formula & space group & system & functional & result & observed \\
\hline
Mn2VS3 & Cm & - & r²SCAN+rVV10 & volume 19.0 Å³/atom & - \\
Be$_{3}$SiS$_{5}$ & P6$_{3}$mc, #186 & - & r2SCAN meta-GGA & volume 21.9 Å³/atom & - \\
ordered Hg$_{0.4}$Zn$_{0.6}$O & Pc, #7 & - & r²SCAN+rVV10 & net magnetic moment 0.00 μB/atom & - \\
ThFe$_{4}$Ni$_{8}$ & I4/mmm, #139 & transition: Curie & r²SCAN linear response & mean-field Curie temperature by linear response 1883 K; Curie-Weiss temperature by linear response 1883 K; magnon bandwidth by linear response 385 meV; spin-wave stiffness by linear response 588 meV Å² & - \\
Ni9Pt & P4/mmm & - & r2SCAN meta-GGA & density 10.79 g/cm³; energy above competing phases 48 meV/atom; cohesive energy 4.74 eV/atom; states at Fermi level 1.26 per eV per atom & - \\
ordered PtIn$_{1.5}$Al$_{0.5}$ & Ibam, #72 & - & r2SCAN meta-GGA & density 10.19 g/cm³; energy above competing phases 30 meV/atom; cohesive energy 4.36 eV/atom; states at Fermi level 0.35 per eV per atom & - \\
FeTaO$_{4}$ (iron(III) tantalate) & P2/c, #13 & - & r²SCAN+U+rVV10 & largest atomic moment 3.99 μB; magnetisation 0.00 T; lead of parallel spins over the best other order -23.2 meV per magnetic atom & FeTaO4 (P42/mnm): ordered moment 2.96 μB (for Fe, 77 K) \\
cubic yttrium oxide & - & - & r2SCAN meta-GGA & formation energy -3.87 eV/atom & formation enthalpy -1905.3 kJ/mol (298 K) \\
NbSe (niobium monoselenide) & P2$_{1}$/m, #11 & - & r²SCAN+rVV10 & density 6.82 g/cm³; energy above competing phases 28 meV/atom; cohesive energy 5.62 eV/atom; states at Fermi level 0.38 per eV per atom & - \\
ThMn2Ge2 & I4/mmm & - & r2SCAN meta-GGA & largest atomic moment 3.60 μB; magnetisation 0.00 T; size of the spin polarisation at Fermi level 0.00 %; lead of parallel spins over the best other order -135 meV per magnetic atom & ThMn2Ge2 (phase not stated): ordered moment 1.8 μB (for Mn, 80 K, approximate, common to the compound series, neutron diffraction) \\
Mg$_{2}$IrO$_{4}$ & Imma, #74 & no spin & r2SCAN meta-GGA & volume 11.0 Å³/atom & - \\
Li$_{2}$CaB$_{6}$Te$_{2}$ & Cm, #8 & - & r²SCAN+rVV10 & net magnetic moment 0.00 μB/atom & - \\
ZrWO$_{5}$ & P-1, #2 & - & r²SCAN+rVV10 & density 6.93 g/cm³; energy above competing phases 25 meV/atom; cohesive energy 7.03 eV/atom & - \\
Bi$_{3}$RhZrIr$_{3}$O$_{14}$(02-21) surface & R-3m, #166 & - & r2SCAN meta-GGA & surface energy 1.15 J/m2 & - \\
MgInO2 & Pnnm & - & r2SCAN meta-GGA & formation energy -2.11 eV/atom & - \\
B2 strontium oxide & - & - & r2SCAN meta-GGA & formation energy -2.60 eV/atom & SrO (NaCl type, Fm-3m): formation enthalpy -592 kJ/mol (298 K) \\